DFT results

wz-Al0.75Sc0.25N with a cation-site Ga concentration of 8.33%, zero external stress, random alloy modelled by one Al32Sc12Ga4N48 SQS by DFT (LDA) (remark: the same calculation in r2SCAN+rVV10 missed its lab check) -> electromechanical coupling kt² 17.0 %
germanium [Fd-3m, No. 227], Bi substituting for Ge at the (111) coherent twin boundary, in the q = +1 charge state by r²SCAN (VASP) (remark: not checked against measurements) -> segregation energy (on the site nearest the fault plane, negative if bound) -0.073 eV
the reaction SiH2CH3* → SiHCH3* + H* on Si-terminated Mo5Si3(110) by optB88-vdW//rev-vdW-DF2 (remark: the same calculation in rev-vdW-DF2 missed its lab check; the barrier may be too low, as DFT didn't follow the whole path) -> activation barrier from the adsorbed reactant 0.66 eV
clean Mo(110), reaction [C4H10O3P]* + Mo(CO)6 → [C4H10O3P]Mo(CO)5* + CO at a full inhibitor layer of butylphosphonic acid (bound by BuPO3H2 → PC4H10O3* + ½ H2; 5.9 per nm²), supercell area 1.54 nm², p_gas = 10 Pa by transition-state theory on optB88-vdW//r²SCAN+rVV10 (remark: not checked against measurements; from a constrained structure, not a true saddle; its electronic state is in doubt; with estimated vibrations) -> Arrhenius activation energy of the reaction from the adsorbed state (250 °C) 5.95 eV, log10 of the rate constant of the reaction from the adsorbed state in s⁻¹ (250 °C) -48.4
isolated neutral F–As atom pair, collision: head-on, energy: CM frame, electronic state: lowest found by scalar-relativistic MP2 (remark: not checked against measurements) -> distance of closest approach (at 1 eV) 1.330 Å, distance of closest approach (at 3 eV) 1.284 Å, distance of closest approach (at 10 eV) 1.180 Å, distance of closest approach (at 30 eV) 1.034 Å, distance of closest approach (at 100 eV) 0.836 Å, distance of closest approach (at 300 eV) 0.627 Å
vapor-phase conversion of NbBr5 and SiH2Cl2 into NbBr4Cl and SiH2BrCl by exchange of ligands by ωB97M-V//ωB97X-D3(BJ) -> Eckart tunneling factor at the highest transition state (100 °C) 1, Eckart tunneling factor at the highest transition state (200 °C) 1, Eckart tunneling factor at the highest transition state (300 °C) 1, Eckart tunneling factor at the highest transition state (400 °C) 1
α-quartz germania, hydrogen interstitial (H_{i}), charge 0, spin 1/2, about C1 symmetry, nucleus: O with 1 H at 0.98 Å and 1 Ge at 1.78 Å, 2.24 Å from the atom with the most spin by hybrid DFT (HSE06) (remark: this charge is never the stable one) -> isotropic ¹⁷O hyperfine coupling a -218 MHz, axial ¹⁷O hyperfine coupling b (A∥ = a + 2b) -12.7 MHz, quadrupole coupling eQVzz/h of ¹⁷O 7.33 MHz, field-gradient asymmetry η 0.81, net spin on the atom (in its Voronoi cell) 0.108 electrons, net s spin on the atom (in its PAW sphere) 0.023 electrons
the reaction W(OH)Cl4* → WCl4* + OH* on Si-terminated tetragonal WSi2(112) by harmonic transition-state theory on RPBE//rev-vdW-DF2 (remark: the surface itself rearranges; a reactant or product has no intact minimum) -> log10 of the forward rate constant in s⁻¹ (200 °C) 11.3, log10 of the forward rate constant in s⁻¹ (300 °C) 11.7, log10 of the forward rate constant in s⁻¹ (400 °C) 12.0
amorphous HfO2 on amorphous InGa3Zn2O8, Zn atom (bonded to 2 O at 1.91 to 1.98 Å and 1 In at 2.76 Å; 1.6 Å from the defect's centre; 3.3 Å into the amorphous InGa3Zn2O8 from the interface) at an O vacancy (charge 0; 2.5 Å into the amorphous InGa3Zn2O8 from the interface) in a stack by HSE06 ΔSCF (remark: atoms' shifts narrowly missed their lab check; one small model of the interface) -> core-level Zn 2p binding-energy shift (relative to the same atom without the defect) 0.19 eV
amorphous In-Ga-Zn-O (In:Ga:Zn = 1:3:6), O vacancy (charge +1; the missing O was bonded to 1 Ga and 3 Zn; nearest metals Ga at 1.8 Å, Zn at 1.9 Å, Zn at 2.3 Å, Zn at 2.7 Å and Zn at 3.0 Å) by HSE06 on r²SCAN geometries (remark: not checked against measurements; a learned potential made the glass; this form is never the stable one in HSE06) -> standard deviation of the whole ESR pattern from In, Ga and H hyperfine splittings 43.9 mT, standard deviation of the whole ESR pattern from In, Ga and H hyperfine splittings (without the nucleus that adds most) 7.1 mT, participation ratio of the spin (as a share of a cell of about 150 atoms) 0.051
reaction Ru(chd)(CO)3* → Ru(cyclo[CH2CHCHCHCHCH])(CO)3* + H* on Ru/Si-terminated CsCl-type RuSi(110), chd: 1,3-cyclohexadiene by RPBE//rev-vdW-DF2 (remark: the barrier may be too low, as DFT didn't follow the whole path; the reactant is unbound in this method, so this means little) -> activation barrier from the adsorbed reactant 1.02 eV
breaking of the In-O bond by aqueous F⁻ in indium silicate modeled as the cluster In(OH)2(H2O)-OSi(OH)3, 3 additional explicit waters, etchant concentration 1 mol/L, via initial coordination of the entering group to the metal by r²SCAN-D4/SMD//B3LYP-D4 (remark: this method missed its lab check; includes the metal's uptake of water; the metal may hold too few waters; forms with a further bridge, which can be much lower, were left out) -> Gibbs energy of the product complex relative to the separated reactants (25 °C) -29.2 kJ/mol
reaction HCl* → Cl* + H* on Al/Sc-terminated Al3Sc(111) precovered with 8.6 Cl per nm², simulation cell of 1.16 nm² in the surface plane by RPBE//rev-vdW-DF2 (remark: the clean surface's value is doubtful; it binds differently on the clean surface) -> energy of the transition state less that on the clean surface, both relative to the gas 0.89 eV
polar orthorhombic (Pca21) HfO2 with uncompensated vacancies on 1.56% of the O sites, (001) film at -2% biaxial strain, Hf32O63 cell, single domain, axis 1 the long one and 3 along the polarization as counted from fluorite by DFT (LDA) (remark: not checked against measurements) -> piezoelectric constant d33,f of a clamped film (along its normal) -2.54 pm/V
TiN (100), bare, SiH2I2 adsorbed on a full inhibitor layer of butanethiol (bound by BuSH → C4H9S* + ½ H2; 5.6 per nm²), less one molecule per cell,, supercell area 1.78 nm², p_gas = 10 Pa by transition-state theory on r²SCAN+rVV10 (remark: not checked against measurements; the reference layer relaxed to a lower form; with estimated vibrations) -> log10 of the equilibrium fractional coverage by the intact molecule, ignoring reactions (400 °C) -10.8
Zr(OiPr)4 adsorbed on hydroxylated α-Al2O3(0001), with 15.3 bridging OH per nm², coverage 0.73 per nm², intact by rev-vdW-DF2//r²SCAN+rVV10 (remark: not checked against measurements; counts from the monomer, though the vapour can be largely dimers) -> adsorption energy (negative if bound) -1.82 eV
polar Pca2₁ phase of ZrO2 with 6.25 cat.% Gd and 6.25 cat.% Ta, zero external stress, random alloy modelled by one Zr28Gd2Ta2O64 SQS by hybrid DFT (HSE06) (remark: not checked against measurements) -> Hill bulk modulus 200 GPa, Hill shear modulus 104 GPa
an isolated pair of neutral S and Hf atoms, lowest electronic state found, head-on collision, by centre-of-mass energy by scalar-relativistic r²SCAN (remark: not checked against measurements; lacks spin-orbit coupling, which matters here) -> distance of closest approach (at 1 eV) 1.656 Å, distance of closest approach (at 3 eV) 1.610 Å, distance of closest approach (at 10 eV) 1.494 Å, distance of closest approach (at 30 eV) 1.310 Å, distance of closest approach (at 100 eV) 1.044 Å, distance of closest approach (at 300 eV) 0.809 Å
clean β-Ga2O3(010) surface, top Ga atom (originally bonded to 3 O) carrying 1 OCH3 (the surface has 1 H on its O atoms), lateral cell area of 1.37 nm² by r²SCAN+rVV10 (remark: the surface is metastable, as it has a lower form) -> Bader charge of the Ga atom 1.94 e, total Bader charge of the ligands -0.62 e, outward displacement of the Ga atom 0.33 Å, length of the Ga atom's shortest bond to the surface 1.78 Å, number of the Ga atom's remaining bonds to the surface 3
a single Ti adatom at an A step (with a square microfacet) of Ni(111) by transition-state theory on r²SCAN+rVV10 with RPBE's prefactor (remark: this method missed its lab check on barriers; only a scale, as the barrier is under 3 kT) -> rate per path of hopping on the terrace (25 °C) 2.1e+11 s⁻¹, rate per path of hopping on the terrace (100 °C) 3.5e+11 s⁻¹, rate per path of hopping on the terrace (250 °C) 6.5e+11 s⁻¹, rate per path of hopping on the terrace (400 °C) 9e+11 s⁻¹
gas-phase reaction GeCl2(PMe3) → GeCl2 + PMe3 by PBE0-D3(BJ) -> Ge-P distance to the leaving ligand in the reactant 2.477 Å, total Wiberg-Mayer bond order to the leaving ligand 0.74, relaxed force constant of the bond that breaks 88 N/m, Bader charge on the leaving ligand in the reactant 0.29 e, electronic dissociation energy to unrelaxed fragments 154 kJ/mol
baddeleyite (zirconium dioxide), nitrogen interstitial (N_{i}), charge +2, spin 1/2, about C1 symmetry, nucleus: Zr with 7 O at 2.03 to 2.28 Å, 2.96 Å from the atom with the most spin by r²SCAN on HSE06 geometries (remark: the isotropic part is numerically unsure by about 3 MHz; the isotropic part lacks core polarization; in a test radical the isotropic part was over 25% off the all-electron value) -> isotropic ⁹¹Zr hyperfine coupling a -13.8 MHz
isolated neutral Si–Hf atom pair, lowest state found, a positive value means Hf is the positive end of the dipole by scalar-relativistic r²SCAN -> dipole moment (1.2 Å apart) 2.27 D, dipole moment (1.3 Å apart) 2.33 D, dipole moment (1.4 Å apart) 1.91 D, dipole moment (1.5 Å apart) 1.41 D, dipole moment (1.6 Å apart) 1.56 D, dipole moment (1.8 Å apart) 1.95 D
isolated neutral Mn–Ta atom pair, spin-polarized (unrestricted), lowest state found by scalar-relativistic PBE0 (remark: unlike r2SCAN's) -> net number of unpaired spins (0.7 Å apart) 0.00
the reaction CH2CH(CH2)O* → CH2CH(CH)O* + H* on Rh(211) by rev-vdW-DF2 -> C-H distance in the transition state (breaking bond) 1.56 Å, magnitude of the transition state's imaginary frequency (rigid slab) 774 cm-1, net Bader charge on the adsorbate in the transition state -0.70 e, zero-point correction to the forward barrier -0.14 eV
Ce-substituted Hf0.5Zr0.5O2 with the tetragonal P42/nmc structure and an Ce cation fraction of 18.8%, zero external stress, random alloy modelled by one Hf13Zr13Ce6O64 SQS by HSE06 on r²SCAN+rVV10 geometries (remark: not checked against measurements; the tetragonal cell is distorted, and is tetragonal only on average) -> calculated band gap (counting any defect levels) 3.8 eV
In3AlAs4 [P-43m], Co on In's site, an ordered alloy by r²SCAN+rVV10 with HSE06 band edges (remark: this method missed its lab check) -> highest stable charge 0.00 e, lowest stable charge -1 e
wurtzite-structure GaN containing 4.17 at.% calcium and 4.17 at.% zirconium relative to total cations, zero external stress, random alloy modelled by one Ga44Ca2Zr2N48 SQS by r²SCAN+rVV10 -> effective coordination number of Ga 4.0, mean bond length of Ga 1.950 Å, effective coordination number of Ca 4.0, mean bond length of Ca 2.245 Å, effective coordination number of Zr 4.0, mean bond length of Zr 2.059 Å
amorphous Al2O3 on monolayer MoS2, Al atom (bonded to 4 O at 1.70 to 1.81 Å; 2.0 Å into the amorphous Al2O3 from the interface) in a stack by HSE06 on HSE06+D3(BJ) geometries (remark: one small model of the interface) -> intrinsic-atomic-orbital (IAO) charge of Al (ground state) 1.33 e
silicon, lattice vacancy neighboring a lithium interstitial (V_{Si}–Li_{i}), N↑ − N↓ equivalent to 3 μB at q = 0 and 2 μB at q = -1 by hybrid DFT (HSE06) (remark: the spin is unsure) -> transition level above valence band (0/-1) 0.69 eV, transition level below conduction band (0/-1) 0.45 eV
gas-phase reaction Si(NHEt)(OMe)3 → Si(NH2)(OMe)3 + C2H4 by ωB97M-V//PBE0-D3(BJ) (remark: not checked against measurements) -> activation enthalpy at 298 K (one step) 296.3 kJ/mol, Gibbs energy of activation at 298 K and 1 bar (one step) 299 kJ/mol, Gibbs energy of activation at 500 K and 1 bar (one step) 300 kJ/mol, Gibbs energy of activation at 700 K and 1 bar (one step) 300 kJ/mol
bare C54-TiSi2(001), Cl atom (bonded to Ti of the surface) of reacted SiMe3Cl (split into C3H9Si (on Si and Ti) and Cl (on Ti)), coverage 0.64 per nm² by RPBE ΔSCF on r²SCAN+rVV10 geometries (remark: not checked against measurements; the thin slab distorts; the surface is metastable, as it has a lower form; other products may be lower) -> core-level Cl 2p3/2 binding-energy shift (relative to Cl bonded to Si in gaseous SiMe3Cl, after adding the adsorbate-free surface's work function) -3.43 eV